At the HSE level, the Al-Sc pair (AlHf–ScHf) in m-hafnium oxide (charge -1, spin 1/2, about C1 symmetry, nucleus: O with 3 Hf at 2.10 to 2.14 Å and 1 O at 2.16 Å, 2.16 Å from the atom with the most spin) (remark: this charge is never the stable one) shows a principal component of A(¹⁷O) with the smallest absolute value of -12.6 MHz, an intermediate-magnitude principal value of the ¹⁷O hyperfine tensor of -13.0 MHz, an oxygen-17 hyperfine interaction tensor eigenvalue farthest from zero of -190 MHz and a core correction A_1c to the ¹⁷O Fermi-contact hyperfine coupling of 50.4 MHz.